Within LDA, Mg-Ta co-doped h-BN-like AlN (25% Mg, 12.5% Ta of cation sites), constrained to be planar (epitaxially strained to the (0001) plane of the wurtzite phase at 0% biaxial strain, single Al30Mg12Ta6N48 SQS) (remark: not checked against measurements) is found to have a film energy relative to the wurtzite-type film of 189.8 meV per formula unit.